Calculated properties

compound; space group; case; theory; defect's formation energy in mid-gap, under the growth that favours it [eV]; interstitial's formation energy in mid-gap, from its element [eV]
ordered Sn0.25Ge0.5Si0.25; I-42d; interstitial Co; the study of a defect (r2SCAN, against HSE06's band edges); 3.25; 2.05